trigonal MnTmCsBr6 (P312) was studied in r²SCAN+U+rVV10, where its net moment of the non-4f electrons equals 5 μB per formula unit and its magnetic polarization J with 4f moments omitted equals 0.17 T. Within DFT-r2SCAN, monoclinic Ru2KO8 (C2/m) is found to have a Ru NQCC (absolute value) of 30.0 MHz and a highest zero-field quadrupole resonance frequency of the Ru nuclei of 8.87 MHz.